Calculated properties

r2SCAN ΔSCF on r2SCAN+rVV10 geometries run on pristine NiAl (110) facet, O atom (bonded to C; O-C 1.14 Å; one of 2 alike) of intact adsorbed Ni(CO)4, coverage 1.08 per nm² (remark: not checked against measurements; partly dissociated, with a bond stretched by over 18%; at best metastable, as a reacted form is lower) finished: O 1s BE shift (after adding the work function of the surface without adsorbates, reference: O attached to C in Ni(CO)4 vapor) = -2.36 eV, O 1s initial-state shift vs. C-bound O in Ni(CO)4(g), adsorbate-free surface work function added = 0.25 eV, electronic relaxation part of the work-function-corrected oxygen 1s XPS shift vs. O attached to C in Ni(CO)4 vapour (Φ of the adsorbate-free surface added) = -2.61 eV
HSE06 ΔSCF on r2SCAN geometries run on HZO in Pc, Si_Hf-Al_Zr complex, polar orthorhombic phase, Hf and Zr in alternate (001) planes, charge -1, atom: O with 1 Si at 1.77 Å, 1 Zr at 2.10 Å and 1 Hf at 2.26 Å, 1.8 Å from the defect (remark: such values missed their lab check) finished: O 1s binding energy shift with respect to the corresponding site in the pristine bulk = -0.65 eV, O 1s core-level binding energy shift relative to the average over O sites in the perfect crystal = -0.42 eV
r2SCAN ΔSCF run on low-density amorphous InGaZnO4 (5.53 g/cm³), O atom (neighbours Ga at 1.81 Å (which has 4 O), Ga at 1.86 Å (3 O), In at 2.14 Å (6 O); 3.06 Å from the defect) at an O vacancy (charge 0; the missing O was bonded to 1 Ga and 2 Zn; nearest metals Ga at 1.4 Å, Zn at 1.8 Å, Ga at 2.9 Å, Zn at 3.1 Å and Ga at 3.8 Å) (remark: not checked against measurements; a learned potential made the glass) finished: O 1s XPS binding energy shift vs. the mean over O atoms in the defect-free film = -0.34 eV
r2SCAN ΔSCF run on argutite (germanium dioxide), Hf_Ge, charge 0, atom: O with 2 Ge at 1.86 to 1.87 Å and 1 Hf at 2.03 Å, 2.0 Å from the defect (remark: such values missed their lab check) finished: O 1s core-level binding energy shift from the defect-free crystal = -0.29 eV, initial-state component of the oxygen 1s XPS chemical shift, referenced to the defect-free host = -0.36 eV, core-hole screening component of the oxygen 1s XPS chemical shift vs. the defect-free crystal = 0.07 eV
PBEsol ΔSCF on r2SCAN geometries run on low quartz (silica), V_O, charge 0, atom: O with 2 Si at 1.61 Å, 3.5 Å from the defect (remark: such values missed their lab check) finished: O 1s core-level binding energy shift from the defect-free crystal = -0.09 eV
LAK ΔSCF on r2SCAN geometries run on amorphous In-Ga-Zn-O (In:Ga:Zn = 4:1:1), O atom (of a hydroxyl; neighbours In at 2.12 Å (which has 6 O), In at 2.12 Å (5 O), In at 2.38 Å (6 O); H at 0.978 Å; 0.98 Å from the defect) at interstitial H (charge +1; as a hydroxyl; nearest metals In at 2.3 Å, In at 2.6 Å, Zn at 2.6 Å, In at 2.6 Å and In at 2.8 Å) (remark: a learned potential made the glass; without the cell's charged background, about 0.2 eV higher per unit of positive charge) finished: O 1s XPS binding energy shift vs. the mean over O atoms in the defect-free film = 1.77 eV
LAK ΔSCF on r2SCAN geometries run on amorphous In-Ga-Zn-O (In:Ga:Zn = 1:1:2), O atom (neighbours Ga at 1.80 Å (which has 4 O), Zn at 1.87 Å (4 O), In at 2.14 Å (6 O)), defect-free, quenched sample 4 (remark: not checked against measurements; a learned potential made the glass) finished: O 1s XPS binding energy shift vs. the mean over O atoms in the defect-free film = 0.23 eV
PBEsol ΔSCF on r2SCAN+rVV10 geometries run on HfO2(-111) (monoclinic, hydroxylated, 2.3 terminal OH nm⁻² + 2.3 bridging OH nm⁻²), O atom (in C2H6HfO2; bonded to C and Hf) of the adsorbed product of the step O-H* + O-Hf(OMe)3* → (O)2Hf(OMe)2* + MeOH (earlier: Hf(OMe)4 monomer binds at O-H and loses OMe as MeOH), coverage 0.76 per nm² (remark: not checked against measurements; the product may have lower forms) finished: ΔBE(O 1s) vs. O bonded to C and Hf in Hf(OMe)4(g) = -0.24 eV
LAK ΔSCF on r2SCAN geometries run on Ru(0001)/a-Al2O3/Ru(0001), O atom (bonded to 3 Al at 1.76 to 1.89 Å; 3.7 Å into the amorphous Al2O3 from the electrode's outer plane) in a stack (remark: atoms' shifts narrowly missed their lab check; one small model of the interface; the stack has a lower, rebuilt form; the shift's zero is unsure by a few tenths of an eV) finished: E_B − ⟨E_B⟩ for O 1s (average taken in amorphous Al2O3, 3–5.5 Å from the metal) = 0.39 eV
HSE06 ΔSCF run on HfO2 (monoclinic, (001) orientation) on SiO2 (amorphous), O atom (bonded to 2 Hf at 2.04 to 2.05 Å and 1 La at 2.29 Å; bonded to the added La; 2.0 Å into the monoclinic HfO2 from the interface) at an O vacancy with 2 La in place of 2 Hf beside it (charge -1; spin moment 1 μB; 0.9 Å into the monoclinic HfO2 from the interface) in a stack (remark: atoms' shifts narrowly missed their lab check; one small model of the interface; the mean of any spin-split line; includes a wider rearrangement of the stack) finished: O 1s core-electron binding energy (CEBE) minus its mean inside the monoclinic HfO2 without the defect = -0.84 eV
HSE06 ΔSCF run on HfO2/SiO2 doped with Al on (001)-oriented Si, O atom (bonded to 2 Si at 1.62 Å with an angle of 152°; 3.3 Å from the defect's centre; 1.0 Å into the amorphous SiO2 from the Si/SiO2 interface at the channel's upper face) at a Si dangling bond (backed by three Si) (charge +1; 1.0 Å into the Si from the Si/SiO2 interface at the channel's upper face) in a stack (remark: atoms' shifts narrowly missed their lab check; one small model of the interface) finished: E_B(O 1s) − mean E_B(O 1s, interior of defect-free a-SiO2 on the upper channel face) = -0.36 eV
r2SCAN ΔSCF run on orthorhombic-phase Hf0.5Zr0.5O2 layer contacted on both sides by tungsten (001), O atom (bonded to 2 Hf at 2.03 to 2.29 Å and 1 Zr at 2.07 Å; 4.4 Å into the orthorhombic Hf0.5Zr0.5O2 from the electrode's outer plane that the polarization points away from) in a stack (remark: atoms' shifts narrowly missed their lab check; one small model of the interface; the shift's zero is unsure by a few tenths of an eV) finished: O 1s core-level shift (CLS) from the BE averaged over sites in orthorhombic Hf0.5Zr0.5O2 between 3 and 5.5 Å from the metal = -0.30 eV
RPBE ΔSCF on r2SCAN+rVV10 geometries run on Si-terminated bare CoSi2(111) surface (outermost trilayer Si-Co-Si), O atom (bonded to H and Si, and to Si of the surface) of intact adsorbed SiMe3(OH), coverage 0.91 per nm² (remark: not checked against measurements) finished: core-level O 1s binding-energy shift (relative to O bonded to H and Si in gaseous SiMe3(OH), after adding the adsorbate-free surface's work function) = 0.22 eV
PBEsol ΔSCF on r2SCAN geometries run on wurtzite ZnO in P63mc, Mg on Zn's site next to interstitial H, charge +1, atom: O with 1 H at 0.97 Å, 1 Mg at 2.00 Å and 2 Zn at 2.06 to 2.07 Å, 1.0 Å from the defect (remark: such values missed their lab check) finished: O 1s core-level binding energy shift from the defect-free crystal = 2.16 eV
PBEsol ΔSCF on r2SCAN+rVV10 geometries run on amorphous Al2O3 with 7.2 OH per nm², O atom (bonded to C and Al, and to Al of the surface) of intact adsorbed AlMe2(OiPr), coverage 0.90 per nm² (remark: not checked against measurements; one small patch, and a learned potential made the glass; the surface is metastable, as it has a lower form; a bond of the surface opens) finished: O 1s XPS chemical shift vs. the O atom bonded to C and Al in gas-phase dimethylaluminium isopropoxide (DMAI) = 0.23 eV
r2SCAN ΔSCF on HSE06 geometries run on amorphous HfO2 on amorphous InGaZnO4, O atom (bonded to 1 Ga at 1.83 Å and 2 In at 2.02 to 2.21 Å; 2.8 Å from the defect's centre; 5.1 Å into the amorphous InGaZnO4 from the interface) at an O vacancy (charge +2; 5.2 Å into the amorphous InGaZnO4 from the interface) in a stack (remark: atoms' shifts narrowly missed their lab check; one small model of the interface; includes a wider rearrangement of the stack; atoms move off their sites) finished: O 1s chemical shift relative to the same atom in the absence of the defect = 0.87 eV
LAK ΔSCF on r2SCAN geometries run on amorphous indium gallium oxide with an atomic In:Ga ratio of 3:1, O atom (neighbours Ga at 1.98 Å (which has 4 O), In at 2.13 Å (5 O), In at 2.24 Å (6 O), In at 2.25 Å (6 O); 2.62 Å from the defect) at an O vacancy holding two H (charge 0; as two H on metals; the missing O was bonded to 2 In and 2 Ga; nearest metals Ga at 2.1 Å, In at 2.1 Å, Ga at 2.2 Å, In at 2.5 Å and Ga at 3.3 Å) (remark: not checked against measurements; a learned potential made the glass) finished: O 1s XPS binding energy shift vs. the mean over O atoms in the defect-free film = 0.25 eV
PBEsol ΔSCF on HSE06 geometries run on Al2O3 on GaN(0001), O atom (bonded to 3 Al at 1.73 to 1.84 Å; 1.4 Å from the defect's centre; 3.6 Å into the amorphous Al2O3 from the interface at the Ga face (0001) of GaN) at an O vacancy (charge +2; 2.7 Å into the amorphous Al2O3 from the interface at the Ga face (0001) of GaN) in a stack (remark: atoms' shifts narrowly missed their lab check; one small model of the interface; the glass has partly ordered; includes a wider rearrangement of the stack; atoms move off their sites) finished: O 1s chemical shift relative to the same atom in the absence of the defect = 1.55 eV, contribution of initial-state effects to the oxygen 1s XPS shift compared with the same atom without the defect = 1.31 eV, final-state component of the O 1s CLS vs. the same atom in the defect-free cell = 0.24 eV
r2SCAN ΔSCF on HSE06 geometries run on amorphous HfO2/amorphous In3GaZn2O8 heterostructure, O atom (bonded to 3 In at 2.05 to 2.25 Å and 1 Hf at 2.26 Å; 0.7 Å into the amorphous In3GaZn2O8 from the interface) in a stack (remark: atoms' shifts narrowly missed their lab check; one small model of the interface) finished: O 1s BE shift (reference: mean peak position inside the amorphous In3GaZn2O8 film) = 0.06 eV
HSE06 ΔSCF on r2SCAN geometries run on 2H-molybdenum disulfide in P63/mmc, O_S-Cl_S complex, 2H polytype, at the measured lattice, charge +1, atom: O with 3 Mo at 2.05 Å, part of the defect (remark: such values missed their lab check) finished: O 1s XPS chemical shift vs. O on the S site (q = 0) = 0.59 eV
r2SCAN ΔSCF run on bixbyite indium oxide, O_i-Si_In complex, charge -1, on the In site with 6 O at 2.13 to 2.23 Å, atom: O with 1 Si at 1.63 Å and 3 In at 2.15 to 2.37 Å, part of the defect (remark: such values missed their lab check) finished: O 1s core-level binding energy shift from the defect-free crystal = -0.05 eV, initial-state component of the oxygen 1s XPS chemical shift, referenced to the defect-free host = -0.76 eV, core-hole screening component of the oxygen 1s XPS chemical shift vs. the defect-free crystal = 0.71 eV
LAK ΔSCF on r2SCAN geometries run on amorphous In-Ga-Zn oxide (In:Ga:Zn = 2:1:3), O atom (neighbours Ga at 1.90 Å (which has 5 O), Zn at 1.99 Å (4 O), Zn at 2.03 Å (4 O), In at 2.61 Å (6 O)), defect-free, quenched sample 1 (remark: not checked against measurements; a learned potential made the glass) finished: O 1s XPS binding energy shift vs. the mean over O atoms in the defect-free film = 0.09 eV
r2SCAN ΔSCF on HSE06 geometries run on amorphous Al2O3/amorphous InGaZn4O7 heterostructure, O atom (bonded to 1 Ga at 1.92 Å, 1 In at 2.17 Å and 2 Zn at 2.21 to 2.29 Å; 6.4 Å into the amorphous InGaZn4O7 from the interface) in a stack (remark: atoms' shifts narrowly missed their lab check; one small model of the interface) finished: O 1s BE shift (reference: mean peak position inside the amorphous InGaZn4O7 film) = 0.31 eV
LAK ΔSCF on r2SCAN geometries run on amorphous indium gallium oxide with an atomic In:Ga ratio of 1:2, O atom (neighbours Ga at 1.96 Å (which has 5 O), Ga at 2.02 Å (5 O), In at 2.14 Å (5 O), Ga at 2.24 Å (6 O)), defect-free, quenched sample 1 (remark: not checked against measurements; a learned potential made the glass) finished: O 1s XPS binding energy shift vs. the mean over O atoms in the defect-free film = 0.48 eV
r2SCAN ΔSCF run on amorphous In-Ga-Zn-O (In:Ga:Zn = 1:2:1), O atom (neighbours Ga at 1.83 Å (which has 4 O), Zn at 1.95 Å (4 O), Zn at 1.97 Å (4 O); 2.98 Å from the defect) at an O vacancy holding one H (charge -1; as H on metal; the missing O was bonded to 1 In, 1 Ga and 1 Zn; nearest metals Ga at 1.7 Å, In at 2.1 Å, Zn at 2.5 Å, Ga at 2.9 Å and Ga at 3.1 Å) (remark: not checked against measurements; a learned potential made the glass; it may ionize in a larger cell; metals trap two of the electrons, and in HSE06 such forms are almost never as stable as charge +1; without the cell's charged background, about 0.2 eV higher per unit of positive charge) finished: O 1s XPS binding energy shift vs. the mean over O atoms in the defect-free film = 0.07 eV
HSE06 ΔSCF on r2SCAN geometries run on amorphous indium zinc oxide with an atomic In:Zn ratio of 1:1, random atom, defect-free (remark: not checked against measurements; a learned potential made the glass) finished: mean O 1s binding energy of the 4 sites bound to 4 In minus that of all O atoms in the defect-free film = -0.13 eV, ΔBE(O 1s) vs. the defect-free film's O mean, avg. of the 4 sites bonded to 1 In + 3 Zn = -0.07 eV, mean Zn 2p core-level binding-energy shift over 8 sites (relative to the Zn mean in the defect-free film) = 0.06 eV, Zn 2p core-level binding energy shift relative to the Zn average in the defect-free film (minimum over 8 sites) = -0.32 eV, ΔBE(Zn 2p) relative to the Zn mean in the defect-free film (max of 8 sites) = 0.33 eV, Zn 2p XPS BE shift variability between sites (1 SD, n = 8) = 0.23 eV
RPBE ΔSCF on r2SCAN+rVV10 geometries run on bare Mo(110) surface, O atom (bonded to Mo, and to 3 Mo of the surface) of intact adsorbed MoO2Cl2, coverage 0.89 per nm² (remark: not checked against measurements; partly dissociated, with a bond stretched by over 18%; at best metastable, as a reacted form is lower) finished: O 1s BE shift (after adding the work function of the surface without adsorbates, reference: O attached to Mo in MoO2Cl2 vapor) = -2.94 eV
r2SCAN ΔSCF run on amorphous gallium zinc oxide with an atomic Ga:Zn ratio of 2:1, O atom (neighbours Zn at 1.88 Å (which has 4 O), Zn at 1.91 Å (4 O), Zn at 1.95 Å (5 O); 2.32 Å from the defect) at an O vacancy (charge 0; the missing O was bonded to 2 Ga and 2 Zn; nearest metals Ga at 1.4 Å, Ga at 1.6 Å, Zn at 2.1 Å, Zn at 2.6 Å and Ga at 3.4 Å) (remark: not checked against measurements; a learned potential made the glass) finished: O 1s XPS binding energy shift vs. the mean over O atoms in the defect-free film = -1.33 eV
r2SCAN ΔSCF on HSE06 geometries run on Si(110)–SiO2 interface model 2, O atom (bonded to 2 Si at 1.62 to 1.63 Å with an angle of 154°; 0.8 Å into the Si from the interface) in a stack (remark: atoms' shifts narrowly missed their lab check; one small model of the interface; includes this model's interface dipole) finished: O 1s BE shift (reference: mean peak position inside the amorphous SiO2 film) = -1.13 eV
r2SCAN ΔSCF on HSE06 geometries run on amorphous Al2O3/amorphous SiO2 heterostructure, O atom (bonded to 1 H at 0.97 Å, 1 Si at 1.74 Å and 1 Al at 1.82 Å; bonded to the added H; 1.2 Å into the amorphous SiO2 from the interface) at interstitial H (charge +1; 1.9 Å into the amorphous SiO2 from the interface) in a stack (remark: atoms' shifts narrowly missed their lab check; one small model of the interface; includes this model's interface dipole) finished: O 1s binding energy shift relative to the average inside the defect-free amorphous Al2O3 = 4.01 eV
PBEsol ΔSCF on HSE06 geometries run on Al2O3 on cation-terminated In0.5Ga0.5As(001), O atom (bonded to 3 Al at 1.79 to 1.81 Å; 2.5 Å from the defect's centre; 2.6 Å into the amorphous Al2O3 from the interface) at an O vacancy (charge +2; 3.3 Å into the amorphous Al2O3 from the interface) in a stack (remark: atoms' shifts narrowly missed their lab check; one small model of the interface; the alloy is an ordered stand-in) finished: O 1s chemical shift relative to the same atom in the absence of the defect = 0.86 eV, contribution of initial-state effects to the oxygen 1s XPS shift compared with the same atom without the defect = 0.90 eV, final-state component of the O 1s CLS vs. the same atom in the defect-free cell = -0.04 eV
PBEsol ΔSCF on r2SCAN geometries run on monoclinic gallium oxide, O_i, charge 0, on the O site with 3 Ga at 1.84 to 1.94 Å, atom: O with 3 Ga at 1.84 to 1.92 Å, 2.5 Å from the defect (remark: such values missed their lab check) finished: O 1s binding energy shift with respect to the corresponding site in the pristine bulk = -0.22 eV, O 1s core-level binding energy shift relative to the average over O sites in the perfect crystal = -0.44 eV